Calculated properties

| formula | functional | remark | scatter (standard deviation) over sites of the occupied Kohn-Sham defect level, q = -1 [eV] |
|---|---|---|---|
| O vacancy with one H inside, in amorphous InGeO (cation ratio In:Ge = 5:1) | HSE06 (relaxed in HSE06) | a learned potential made the glass; not checked against measurements; leaves out levels buried in the valence band; some of its traps are shallow in r2SCAN, and may ionise in a larger cell | 0.32 |